We ran PET-OMAD-S (machine-learned potential) on Mo1 N4 Ti2 Zr1 (space group P-6m2) and found that its volume is 10.2 Å³/atom.

When In2 Pd2 Sc1 (space group P-3m1) is calculated with SCAN+rVV10, the volume is 19.5 Å³/atom.